Simulation summary

Task: estimate the optB88-vdW result for Cu2Ge in P-62m.
Answer: mean atomic volume 14 A^3/atom

Q: What does r²SCAN+D3(BJ) give for RbGaPH in P63mc (remark: doubtful: it includes the strain energy of another functional's geometry)?
A: The ΔHf is -0.5 eV atom⁻¹.